Computed values

## AgSbSe3 (space group C2/m), (100) facet, 13.6 Å slab
hybrid DFT (HSE06) results
mean density of states in a window of roughly ±0.2 eV centred on EF: 0.428 states/eV per atom